{"formula": "LaO4ScSr", "sg": "I4mm, tetragonal", "xc": "PBEsol", "cell volume per atom [Å³ per atom]": 14.4}
{"formula": "cubic tungstia", "xc": "rSCAN", "remark": "doubtful: it includes the strain energy of another functional's geometry", "formation energy from the elements [eV per atom]": -2.29, "observed": "formation enthalpy -843 kJ/mol (ReO3 type)"}
{"formula": "Al6TaTi", "sg": "Cmmm, orthorhombic", "case": "-1% equibiaxial strain in (001)", "xc": "PBEsol", "lattice constant a [Å]": 5.347, "unit-cell parameter b [Å]": 8.464, "c-axis length [Å]": 5.417, "density ρ [g/cm^3]": 5.293, "mean nearest-neighbor separation [Å]": 2.674, "shortest Ti–neighbor distance in the first coordination shell [Å]": 2.674}
{"formula": "Si3GeSn2", "sg": "Imm2", "case": "+2% biaxial strain in the (001) plane", "xc": "r2SCAN", "cell volume per atom [Å³ per atom]": 25.5}
{"formula": "wurtzite CdSe", "sg": "P63mc", "xc": "r2SCAN+D3(BJ)", "CBM effective mass [mₑ]": 0.10, "observed": "electron mass 0.13 m_e (at Γ)"}
{"formula": "FeMoP", "sg": "Pnma, orthorhombic", "case": "+1% axial strain in the [001] direction", "xc": "PET-OMAD-S (machine-learned potential)", "cell volume per atom [Å³ per atom]": 11.8}
{"formula": "Si4Ti3W", "sg": "Pmm2, orthorhombic", "xc": "optB88-vdW", "average DOS within approximately ±0.2 eV of the Fermi level [states/eV per atom]": 0.510}
{"formula": "CuLi2O8W2", "sg": "P-1, triclinic", "case": "-3% axial strain in the [100] direction", "xc": "revPBE", "CBM effective mass [mₑ]": 1.07}
{"formula": "ordered Ga0.8In0.2N", "sg": "R-3m, rhombohedral", "xc": "PBEsol", "cell volume per atom [Å³ per atom]": 10.0}
{"formula": "CdPbS2", "sg": "Cm, monoclinic", "case": "under an applied pressure of 0.5 GPa", "xc": "r2SCAN+rVV10", "lattice constant a [Å]": 11.72, "unit-cell parameter b [Å]": 3.912, "c-axis length [Å]": 4.084, "density ρ [g/cm^3]": 6.806, "mean nearest-neighbor separation [Å]": 2.678, "shortest Pb–neighbor distance in the first coordination shell [Å]": 2.836}
{"formula": "lithium scandium oxide (LiScO2)", "sg": "P4_12_12, tetragonal", "xc": "MACE-MPA-0 (machine-learned potential)", "polycrystalline shear modulus in the Voigt-Reuss-Hill approximation [GPa]": 17.58, "polycrystalline Young's modulus (Hill) [GPa]": 47.53, "C11 [GPa]": 64.74, "C12 [GPa]": 54.55, "C13 [GPa]": 37.57, "C33 [GPa]": 92.65}
{"formula": "NbO4Si", "sg": "I4_1md, tetragonal", "xc": "revTPSS", "remark": "doubtful: it includes the strain energy of another functional's geometry", "formation energy from the elements [eV per atom]": -2.48}
{"formula": "Bi2GeTe4", "case": "two-dimensional (2D) nanosheet, in-plane strain: +1%, biaxial", "xc": "PBE", "strain energy Es [meV/atom]": 1.207, "average in-plane stress (tensile positive) [N/m]": 0.910}
{"formula": "ILuPTl", "sg": "R3m, rhombohedral", "xc": "PET-OMat-S+D3(BJ) (machine-learned potential)", "cell volume per atom [Å³ per atom]": 30.2}
{"formula": "STaTe", "case": "two-dimensional (2D) nanosheet, in-plane strain: +4%, biaxial", "xc": "PBE", "lowest optical phonon frequency at Γ (imaginary shown as negative) [cm⁻¹]": 93.59}
{"formula": "half-Heusler CdLiP", "sg": "F-43m, cubic", "xc": "PBE+D3", "directional harmonic mean hole mass ⟨1/mh*⟩⁻¹ [mₑ]": 0.167}